Simulation summary

amorphous InGaZnO4 with a surface OH density of 6.9 nm⁻², C atom (in C2H7InNO; bonded to 3 H and N; one of 2 alike) of the adsorbed product of the step O-In(NMe2)2* + H2O → O-In(NMe2)(OH)* + HNMe2 (earlier: In(NMe2)3 monomer binds at O-H and loses NMe2 as HNMe2), coverage 0.86 per nm² by r2SCAN+rVV10 (remark: one small patch, and a learned potential made the glass; the surface is metastable, as it has a lower form; the product may have lower forms) -> minimum bond distance r_min(C–H) 1.09 Å, largest bond length d(C–H) 1.10 Å, C–N bond length 1.47 Å, height relative to the topmost heavy atom of the surface before adsorption 1.6 Å
quartz (silica) [P3221, trigonal], F interstitial defect complexed with B at the Si position (F_i–B_Si), in its lowest form at each charge by DD-r2SCAN (remark: not checked against measurements) -> relaxation volume for q = -1, E_F at the VBM 5.5 Å^3, trace of the relaxation volume tensor for q = -1, E_F at the CBM -15.2 Å^3